We ran LAK with a full core hole on r2SCAN geometries on an O atom (neighbours Zn at 1.92 Å (which has 4 O), Zn at 1.93 Å (4 O), Zn at 1.95 Å (5 O), Zn at 2.07 Å (5 O)) in amorphous Ga-Zn oxide (Ga:Zn = 1:2) (defect-free, quenched sample 6, 1 eV broadening, energy scale calibrated to ZnO's measured peak) (remark: not checked against measurements; a learned potential made the glass) and found that its O K-edge XAS peak cross-section (1st of 3 peaks) is 0.81 Mb, its oxygen K-edge photoabsorption cross section at peak 2 of 3 is 0.98 Mb and its O K-edge NEXAFS cross section at the 3rd of 3 maxima is 0.51 Mb.
When vacancy-assisted Mn migration in ZrC (zirconium carbide) (Fm3̄m, No. 225) (substitutional on the C site, paired with V_C) is calculated with RPBE on r2SCAN geometries (remark: not checked against measurements), the solute–vacancy binding energy (positive = attractive) is 0.34 eV.
We ran r2SCAN meta-GGA on C_O + H near the a-Al₂O₃/bixbyite-In₂O₃(001) interface (6.2 Å past interface 1 into the bixbyite In₂O₃) (remark: one site in one model; a metastable level in HSE06; the same calculation in HSE06 missed its lab check) and found that its charge-transition level (+2/+1) above the valence band edge of bixbyite In₂O₃ is 1.56 eV and its charge-transition level (0/-1) above the valence band edge of bixbyite In₂O₃ is 1.61 eV.
When a neutral Hf atom interacting with a neutral Hg atom in vacuum (head-on impact, CM-frame energies, lowest electronic state obtained) is calculated with scalar-relativistic r2SCAN (remark: not checked against measurements; lacks spin-orbit coupling, which matters here), the distance of closest approach at 1 eV is 2.295 angstrom, the distance of closest approach at 3 eV is 2.102 angstrom, the distance of closest approach at 10 eV is 1.825 angstrom, the distance of closest approach at 30 eV is 1.549 angstrom, the distance of closest approach at 100 eV is 1.255 angstrom and the distance of closest approach at 300 eV is 1.010 angstrom.
When Ru_Zr in m-zirconia (charge +2, spin 1, about C1 symmetry, nucleus: Zr with 7 O at 2.04 to 2.27 Å, 3.45 Å from the atom with the most spin) is calculated with PBEsol on HSE06 geometries (remark: hardly checked against measurements for such a metal; the ground state is unsure; the isotropic part lacks core polarization), the anisotropic component (A∥ − A_iso)/2 of the ⁹¹Zr hyperfine tensor is -1.28 MHz.
We ran harmonic transition-state theory on r2SCAN+rVV10//rev-vdW-DF2 on the reaction Al(N(CH3)2)3* → Al(N(CH3)2)2* + N(CH3)2* on Al-terminated RuAl(100) precovered with 1.9 tmm per nm² (1.61 nm² cell, tmm: trimethylenemethane) (remark: the same calculation in rev-vdW-DF2 missed its lab check on clean surfaces' barriers; may be too fast, as any rise to the separated fragments isn't counted) and found that its log10(k_f/s⁻¹) at 200 °C is 4.4, its log10(k_f/s⁻¹) at 300 °C is 5.9, its log10(k_f/s⁻¹) at 400 °C is 6.9 and its log10 of the reactive sticking coefficient at 300 °C, neglecting site blocking by the layer is 0.0.
When the short-circuited Ru(0001)/Pca2_1-Hf₀.₅Zr₀.₅O₂(111)/Ru(0001) heterostructure (6 cation planes thick, ordered alloy, hcp Ru strained to fit the film, abrupt single-domain model, polarization counted from cubic fluorite, with Zn in place of all the outermost cations and 1 O removed for each outermost cation at its top interface, at the bottom electrode) is calculated with LDA on r2SCAN+rVV10 geometries (remark: the same calculation in r2SCAN+rVV10 missed its lab check; includes any change in the interface's bonding), the electron barrier with polarization pointing away from the electrode minus that with it pointing toward the electrode is -0.10 eV.
When an ordered monolayer of the carboxylic acid C9H18O2 (R-COOH → RCOO* + H*, R = octyl, H* on a surface anion) on clean RuO₂(110) (5.1 × 10¹⁴ molecules/cm², 2 per cell) is calculated with rev-vdW-DF2 (remark: r2SCAN+rVV10's magnetism here may be an artefact; not every molecule is bonded to the surface; protons moved, so the layer isn't quite the equation's product; without spin, though the layer may be magnetic), the number of gauche defects in the chains is 0 per cell, the average number of bonds to the surface is 1 per molecule and the average O–Ru bond length (molecule–surface) is 2.08 angstrom.
When gaseous GeEtCl2 (name: dichloro(ethyl)germanium) is calculated with G0W0@ωB97X-D3(BJ)//ωB97X-D3(BJ) (remark: not checked against measurements), the binding energy of occupied level 13, counted from the highest, with levels of like energy grouped is 16.1 eV, the binding energy of occupied level 14, counted from the highest, with levels of like energy grouped is 16.9 eV, the binding energy of occupied level 15, counted from the highest, with levels of like energy grouped is 17.4 eV, the binding energy of occupied level 16, counted from the highest, with levels of like energy grouped is 21.1 eV, the binding energy of occupied level 17, counted from the highest, with levels of like energy grouped is 24.6 eV and the binding energy of occupied level 18, counted from the highest, with levels of like energy grouped is 24.7 eV.
When one N atom on free-standing monolayer h-BN with a four-atom hole (one N and its three neighbours) whose 6 rim atoms are replaced by O is calculated with RPBE-D3(0) on r2SCAN+rVV10 geometries (remark: r2SCAN+rVV10 missed the one such barrier measured; changing places with one of the sheet's atoms may be far easier; partly strain, at r2SCAN+rVV10's lattice constant), the ΔE from the free atom to the saddle point for through-sheet diffusion is 0.62 eV, the transition-state energy for crossing the sheet vs. ½ N₂ is 5.65 eV and the TS energy for passing through the layer relative to the pristine-layer adatom is 1.03 eV.
When the S_O–Ge_Si pair in low quartz (silica) (charge +1, spin 1/2, about C1 symmetry, nucleus: O with 2 Si at 1.62 Å, 3.31 Å from the atom with the most spin) is calculated with HSE06 hybrid DFT, the local p-channel spin population (PAW-sphere projection) is 0.009 electrons.
We ran TASK on r2SCAN+rVV10 geometries on a shorted capacitor of wurtzite Al0.67Sc0.33N (0001) between Ru(0001) electrodes (8 cation planes thick, ordered alloy with zigzag chains of the rarer cation, hcp Ru strained to fit the film, abrupt single-domain model, with 1 N added for each outermost cation at its top interface, polarized toward the top interface) (remark: the same calculation in HSE06 missed its lab check) and found that its E_C − E_F at the interface that the polarisation points away from is 1.95 eV, its electron Schottky barrier height with polarization pointing toward the interface is 2.43 eV, its hole Schottky barrier height with polarization pointing away from the interface is 2.07 eV and its hole Schottky barrier height with polarization pointing toward the interface is 1.59 eV.
We ran PBE0-D3(BJ)//ωB97X-D3(BJ) on the pre-reaction complex of the gas-phase protolysis W(NH₂)₂Cl₄ + NH₃ → W(NH₂)₃Cl₃ + HCl (multiplicity: singlet) (remark: not checked against measurements) and found that its enthalpy relative to the separated reactants at 298 K is -55.9 kJ mol⁻¹.
We ran ωB97M-V//ωB97X-D3(BJ) on the gas-phase dissociation SbCl3(py)⁺ → SbCl3 + pyridine⁺ (py: pyridine) (remark: not checked against measurements) and found that its fragmentation energy at 0 K is 0.99 eV.
When the V_Al–B_Al pair in wurtzite aluminum nitride (charge -1, spin 1, about C1 symmetry, nucleus: Al with 4 N at 1.87 to 1.93 Å, 4.72 Å from the atom with the most spin) is calculated with HSE06 hybrid DFT (remark: the isotropic part lacks core polarization), the ²⁷Al isotropic hyperfine coupling constant is -13.6 MHz and the ²⁷Al anisotropic hyperfine constant b (A∥ = a + 2b) is 0.49 MHz.
We ran r2SCAN meta-GGA on a Ga atom (bonded to 4 O; 3.60 Å from the defect) at interstitial H (charge -1; as H on metal; nearest metals In at 1.7 Å, In at 3.0 Å, Ga at 3.1 Å, Ga at 3.3 Å and Ga at 3.6 Å) in amorphous mixed oxide of indium, gallium and zinc in the atomic proportions 2:3:1 (remark: not checked against measurements; a learned potential made the glass; usually not the lowest form at this charge; without the cell's charged background, about 0.2 eV higher per unit of positive charge; with the core hole its sign may differ) and found that its initial-state Ga 1s core-level binding energy shift relative to the Ga average in the defect-free film is -0.21 eV and its initial-state Ga 1s core-level binding energy shift relative to the same atom in the defect-free structure is 0.01 eV.